Simulation summary

| Crystal | Symmetry | Functional | Remark | Energy relative to the composition-weighted average of PdNiAuIn₂ and PdNiAgIn₂ in their P3m1 forms [meV/atom] |
|---|---|---|---|---|
| AgAu₂In₆Ni₃Pd₃ | R3, #146 | DFT-LDA | doubtful: it includes the strain energy of another functional's geometry | 0.390 |